Simulation summary

When Hf substituting for Ta in Ca2Ta2O7 [C2/m] (1 in 6) is calculated with r²SCAN, the ΔE_sub is 1.96 eV.